First-principles data

Formula	Space group	System	Theory	Remark	Result
O-precovered Ru(0001) (0.25 ML, hcp sites, 2×2)	-	Si atom (bonded to 3 Cl and Si) of intact adsorbed Si2Cl6, at a coverage of 0.99/nm²	PBEsol ΔSCF on r²SCAN+rVV10 geometries	not checked against measurements; at best metastable, as a reacted form is lower	vacuum-referenced Si 2p3/2 binding-energy shift (work function of the adsorbate-free surface added) vs. gas-phase Si2Cl6 (Si bonded to 3 Cl and Si) -2.21 eV
AlN(10-10), with one F on each top Al and one H on each top N, after adsorbing 2.2 HF per nm²	-	0.93 nm² cell	r²SCAN+rVV10	a rebuilt layer, which a real surface needn't reach	mean Bader charge of lifted surface Al bonded to 1 F from the added atoms, before modification 2.53 e; Bader charge after modification (mean), lifted surface Al bonded to 1 added F 2.59 e
α-cristobalite SiO2(101) with a single-silanol density of 4.9 nm⁻²	-	band of the O-H stretch of weakly hydrogen-bonded OH bonded to Si (one mode per cell) at the reacting site before the step O-H* + InMe3 → O-InMe2* + CH4, cell covering 1.6 square nanometres	r²SCAN+rVV10	not checked against measurements	IR intensity per cell from the dynamic dipole normal to the surface 18 km/mol
β-Si3N4(0001) with 6.0 NH2/nm² and 6.0 NH/nm²	-	band of the scissor of NH2 bonded to Si (3 modes per cell) at the reacting site after the step N-H* + Hf(NEtMe)4 → N-Hf(NEtMe)3* + HNEtMe, cell covering 1.5 square nanometres	r²SCAN+rVV10	not checked against measurements; the product may have lower forms	IR intensity per cell from the dynamic dipole normal to the surface 55 km/mol
the product complex of the gas-phase ligand exchange Ni(CH2CHCH2)Cp + SiH2Cl2 → NiCpCl + SiH2ClCH2CHCH2	-	singlet	ωB97X-D3(BJ)	-	length of the Ni–C bond that is cleaved in the reaction 2.03 angstrom; Ni-C Mayer bond order (bond broken by the reaction) 1.18; length of the Si–Cl bond that is cleaved in the reaction 3.66 angstrom; Si-Cl Mayer bond order (bond broken by the reaction) 0.00; r_Ni–Cl (bond formed during the reaction) 2.18 angstrom; Ni-Cl Mayer bond order (bond formed by the reaction) 0.85
wurtzite AlN with Be on 4.17% of the cation sites and O on 4.17% of the anion sites	-	stress-free, one quasi-random Al46Be2N46O2 cell, uniform polarization reversal through the layered hexagonal structure	GGA-PBEsol	the same calculation in r2SCAN+rVV10 missed its lab check; real films switch at far lower fields	intrinsic coercive field from the maximum slope of the switching path, forward 27.2 MV/cm; intrinsic coercive field from max. dE/dP along the path, backward switching 27.5 MV/cm
one Mn atom on a free-standing h-BN sheet, one layer thick, with a 21.8° grain boundary built from 5-7 dislocation cores with B-B bonds	-	-	HSE06+rVV10 on r²SCAN+rVV10 geometries	not checked against measurements; assumes that the spin changes freely	E_a for penetration of the sheet from above, from the landing site 3.10 eV; through-layer migration barrier for an atom landing on the lower face, relative to its landing site 2.98 eV
gaseous Ag(OH)⁺	-	doublet, cation of: hydroxosilver	ωB97X-D3(BJ)	-	harmonic wave number ν̃ of vibration 1 of 3 in order of increasing energy 236 1/cm; harmonic wave number ν̃ of vibration 2 of 3 in order of increasing energy 467 1/cm; harmonic wave number ν̃ of vibration 3 of 3 in order of increasing energy 3676 1/cm
SiMe2(NMe2)2 adsorbed on a free monolayer of WSe2	-	molecular adsorption, coverage 0.66 nm⁻²	ωB97M-V//r²SCAN+rVV10	not checked against measurements	E_ad (negative values indicate attraction to the surface) -0.65 eV
aqueous conversion of [Mn(C3H4N2)(H2O)5]²⁺ (octahedral, sextet, ligand bound by 1 ring N, protonated at ring N) to [Mn(C3H4N2)(H2O)6]²⁺ (pentagonal bipyramidal, sextet, ligand bound by 1 ring N, protonated at ring N)	-	balanced by liquid water; ligand, in any protonation state: pyrazole	LC-ωPBE-D3(BJ)/SMD//B3LYP-D4 with no outer waters	not checked against measurements	standard Gibbs free energy change at 25 °C 30.8 kJ/mol
ruthenium aluminide (RuAl)	Pm-3m, No. 221	self-supporting film (orientation (111), thickness 0.78 nm), 9-layer slab, Al-terminated on both sides	PBEsol on rescaled r²SCAN geometries	-	electronic density of states at the Fermi energy, N(E_F) 0.542 states/(eV atom)
single Al atom on freestanding graphene with a V3 defect	-	at its final position after adsorption	r²SCAN+rVV10	this method missed its lab check	distance from the sheet's mid-plane 0.20 angstrom
clean surface of InGaZnO4 in the amorphous phase	-	C atom (bonded to 3 H and C; 0.9 Å above the adsorbate-free surface's top heavy atom) of intact adsorbed Si(OEt)4, at a coverage of 0.86/nm²	r²SCAN ΔSCF on r²SCAN+rVV10 geometries	its lab check passed, but had no case like this; one small patch, and a learned potential made the glass; at best metastable, as a reacted form is lower	BE(C 1s) relative to E_vac of the surface prior to adsorption (single-line experimental calibration) 290.79 eV
a-InGaO (In:Ga = 3:1)	-	In atom (bonded to 6 O at 2.09 to 2.28 Å), pristine structure from quench run 1	LAK on r²SCAN geometries	such values missed their lab check, which had only other elements; a learned potential made the glass; the sign means little, as η is near 1	quadrupole coupling constant C_Q of ¹¹⁵In -134 MHz
nickel monosilicide (NiSi)	Pnma, No. 62	Pt_i defect	r²SCAN	not checked against measurements; it pushes an atom of Ni off its site	solution energy of Pt relative to bulk Pt 0.42 eV
rhodium (Rh)	Fm-3m, No. 225	tensile axis ∥ [110], all other σ_ij = 0	r²SCAN	-	minimum eigenvalue of the acoustic tensor at 7.5% tensile strain 30.2 GPa
loss of CO from Rh(SiH3)(CO) to give Rh(SiH3) in the gas phase	-	-	B2GP-PLYP-D3(BJ)//ωB97X-D3(BJ)	not checked against measurements	BDE(0 K) 2.57 eV
CH3CCH* → CH3CC* + H* on the Sc/Si-terminated ScSi(010) surface (lattice constants c < a < b)	-	-	harmonic transition-state theory on RPBE//rev-vdW-DF2	-	log₁₀ of the forward rate constant k_f (s⁻¹) at 200 °C 7.6; log₁₀ of the forward rate constant k_f (s⁻¹) at 300 °C 8.7; log₁₀ of the forward rate constant k_f (s⁻¹) at 400 °C 9.6; base-10 logarithm of the per-site reverse rate constant in s⁻¹ at 300 °C and unit coverages 5.3; log10 of the reaction probability per gas-surface collision at 300 °C -0.9
loss of one H atom from adsorbed CH3CH(CH3)CH3 to the N/Ti-terminated TiN(100) surface, leaving CH3C(CH3)CH3* and H*	-	-	optB88-vdW//rev-vdW-DF2	not checked against measurements	energy of reaction with all species adsorbed separately 0.97 eV
H-terminated Si(110)	-	reaction BCl3(g) + H* → BCl2* + HCl(g) (exchange with a surface group; the two bonds swap partners) at a surface Si atom, cell cross-section 1.25 nm² parallel to the surface	ωB97M-V//r²SCAN+rVV10 with a CCSD(T) cluster correction	not checked against measurements	activation barrier relative to the adsorbed state 2.21 eV; transition state energy with respect to the isolated reactants 1.89 eV; activation energy of the reverse reaction starting from the adsorbed products 1.30 eV; E_a,overall incl. desorption (largest energy increase from any state to a later one) 2.21 eV
electron-induced dipolar dissociation of gaseous TaI4 into I⁻ and TaI3⁺	-	-	CCSD(T)//ωB97X-D3(BJ)	not checked against measurements	E_th (thermochemical, 0 K) 7.03 eV
dicobalt hexacarbonyl tert-butylacetylene adsorbed on hydroxylated monoclinic ZrO2(-111), with 4.5 bridging OH per nm²	-	molecular adsorption, coverage 0.75 nm⁻²	r²SCAN+rVV10	at best metastable, as a reacted form is lower in r2SCAN+rVV10	substrate deformation energy E_def,sub 0.07 eV; adsorbate strain energy (distortion/interaction analysis) 0.03 eV; interaction energy of the deformed adsorbate and surface -1.30 eV; nonlocal correlation contribution to the adsorption energy (dispersion) -0.78 eV
vapor-phase conversion of MoO2Cl2 and AlI3 into MoO2ClI and AlClI2 by exchange of ligands	-	-	r²SCAN-D4//ωB97X-D3(BJ)	not checked against measurements	ΔH_r(T = 298 K) -10.7 kJ/mol
OH-terminated amorphous Al2O3 (7.2 OH nm⁻²)	-	reaction O-H* + Mo(NtBu)2(NMe2)2 → O-Mo(NtBu)2(NMe2)* + HNMe2 (Mo(NtBu)2(NMe2)2 = bis(tert-butylimido)bis(dimethylamido)molybdenum) at a full inhibitor layer of acetylacetone (enol) (bound by Hacac + OH* → C5H7O2* + H2O; 3.6 per nm²), less one molecule per cell,, cell footprint 1.11 nm²	optB88-vdW//r²SCAN+rVV10	not checked against measurements; a lower path may exist; one patch of a glass that a learned potential made; the slab has a lower form	TS energy relative to separated reactants 0.53 eV; change in transition-state energy due to the inhibitor (inhibited − uninhibited, most favorable site on each) 1.81 eV
(100)-oriented β-ZrF4 surface	-	ligand transfer F* + CCl4 → Cl* + CFCl3, which hands Cl to a top Zr atom (originally bonded to 6 F), simulation cell with a 1.54 nm² cross-section parallel to the surface	r²SCAN+rVV10	not checked against measurements	reactant adsorption energy before reaction (negative means binding) -0.58 eV; energy of the separated products relative to the separated reactants -0.01 eV; E(adsorbed products) − E(separated reactants) -0.19 eV; E_des of the gaseous product 0.18 eV
pristine W(110) compared to a-SiO2 with a surface OH density of 4.1 per nm²	-	initial uptake of tetraisopropoxohafnium after the inhibitor bis(dimethylamino)dimethylsilane (100 Pa; a layer with a one-molecule gap in each cell wherever it stays), precursor pressure of 10 Pa	transition-state theory on r²SCAN+rVV10 (no better than guessing on published processes)	this method missed its lab check on sticking probabilities; first steps on ideal surfaces, not a film's selectivity; one patch of a glass that a learned potential made; the slab has a lower form; this approach missed its lab check on selectivity; uptake on SiO2 may be too high; uptake on W(110) may be too high	log10 of the uptake rate ratio of W(110) to SiO2 at 150 °C 0.0; log10 of the uptake rate ratio of W(110) to SiO2 at 250 °C 0.1; log10 of the uptake rate ratio of W(110) to SiO2 at 350 °C 0.8
fluorinated rutile SnO2(110) surface with F coverage of 9.3 nm⁻²	-	reaction Sn* + 4 F* + SiCl4(g) → Sn vacancy + SnF3Cl(g) + SiFCl3(g) at a top Sn atom (originally bonded to 5 O and 1 F), simulation cell with a 1.29 nm² cross-section parallel to the surface	r²SCAN+rVV10	this method missed its lab check on which materials etch; sensitive to the slab's thickness	ΔE_rxn per atom removed (overall reaction) 5.00 eV
loss of one Cl atom from adsorbed SiClN(CH3)2 to the Si/Ti-terminated Ti5Si3(0001) surface, leaving SiN(CH3)2* and Cl*	-	-	harmonic transition-state theory on rev-vdW-DF2	this method missed its lab check on barriers; the program warned about an electronic state	log₁₀ of the forward rate constant k_f (s⁻¹) at 200 °C 0.6; log₁₀ of the forward rate constant k_f (s⁻¹) at 300 °C 2.8; log₁₀ of the forward rate constant k_f (s⁻¹) at 400 °C 4.4; base-10 logarithm of the per-site reverse rate constant in s⁻¹ at 300 °C and unit coverages -5.7
H3PO4-assisted hydrolysis of the Si–N bond of Si(OH)2-NH in the Si(OH)2NH(SiH2NH) ring (a silicon nitride cluster model) in aqueous solution	-	3 extra explicit H2O, [etchant] = 1 M, associative pathway	LC-ωPBE-D3(BJ)/SMD//B3LYP-D4	this method missed its lab check; the change with temperature is unreliable; ωB97M-V's Si-N barriers are far below those from measured etch rates	log10(k_Eyring/s⁻¹) per bond at 80 °C with 1 mol/L etchant 9.4; log10(k_Eyring/s⁻¹) per bond at 160 °C with 1 mol/L etchant 8.3
wurtzite beryllium oxide	-	Cu_i defect	HSE	a lower state may be missing; the carriers may be the host's own; less sure for a partly filled d or f shell; the host's gap may be too narrow; this method missed its lab check	(2+/+) CTL above the VBM 2.11 eV; (2+/+) CTL below the CBM 7.45 eV; (+/-) CTL above the VBM 7.32 eV; (+/-) CTL below the CBM 2.24 eV
Ba–Ba pair (neutral atoms, isolated)	-	pair energy minus the sum of the isolated-atom energies, lowest state found	scalar-relativistic PBE0	not checked against measurements	interatomic potential at 0.8 Å 810.2 eV; interatomic potential at 0.9 Å 524.3 eV; interatomic potential at 1 Å 351.9 eV; interatomic potential at 1.1 Å 246.0 eV; interatomic potential at 1.2 Å 176.6 eV; interatomic potential at 1.3 Å 128.5 eV
a-HfO2/a-InGaZnO4 stack	-	Hf atom (bonded to 5 O at 1.96 to 2.12 Å; 2.9 Å from the defect's centre; 2.2 Å into the amorphous HfO2 from the interface) at an O vacancy with added H (charge +3; 0.2 Å into the amorphous InGaZnO4 from the interface) in a stack	HSE06 ΔSCF	atoms' shifts narrowly missed their lab check; one small model of the interface; includes a wider rearrangement of the stack; atoms move off their sites; the passivant doesn't stay bonded at the defect; the frozen core made Hf's shifts 21% too large in test molecules	E_B − ⟨E_B⟩ for Hf 4f (average taken inside the amorphous HfO2 without the defect) 0.21 eV